First-principles data

germanium, V_Ge–Si_Ge center, net spin moment: 2 μB for charge -2, 1 μB for charge -3 by DD-r2SCAN (remark: the spin is unsure; the pair isn't bound at some charges; depends on the cell's size; such values missed their lab check) → full width at half maximum of the emission band at 0 K for electron capture at charge -2 0.06 eV, PL band width W(0 K) for hole capture by the -3 state 0.04 eV